First-principles data

gaseous SbCl2(NMe2), name: dichloro(dimethylamido)antimony by ωB97M-V//ωB97X-D3(BJ) → Sb 5p contribution to the orbital occupied by the extra electron at the optimized anion geometry 75 %, Cl 3p contribution to the orbital occupied by the extra electron at the optimized anion geometry 12 %, N 2p contribution to the orbital occupied by the extra electron at the optimized anion geometry 9 %, RMS radius of the excess-electron orbital in the relaxed anion 2.0 Å
gaseous SbEtCl2, name: dichloro(ethyl)antimony by ωB97M-V//ωB97X-D3(BJ) → Sb 5p contribution to the orbital occupied by the extra electron at the optimized anion geometry 82 %, Cl 3p contribution to the orbital occupied by the extra electron at the optimized anion geometry 14 %, RMS radius of the excess-electron orbital in the relaxed anion 1.9 Å